Calculated properties

r²SCAN+rVV10, against HSE06's band edges predicts that silver substituting for cadmium in CdMg2Se2Te (Cmc21, no. 36) has an acceptor ionization energy ΔE_A from the valence band edge of 1.15 eV, a classical energy barrier to non-radiative capture at the defect of 1.53 eV and an acceptor PL peak energy of 1.36 eV.

DFT (r2SCAN) predicts that HfZrO4 (P21) has an atomic volume of 12 Å^3/atom.